| compound | case | functional | remark | stable net charge throughout the forbidden gap of the 4H polytype of SiC [e] |
|---|---|---|---|---|
| an O vacancy near the interface of SiO2 on the polar faces of 4H-SiC | 0.7 Å into the amorphous SiO2 from interface 2, the C face, (000-1), of 4H-SiC against SiO2, at a site bonded to 1 C + 1 Si | TASK | one site in one model; shallow levels aren't counted | 0.00 |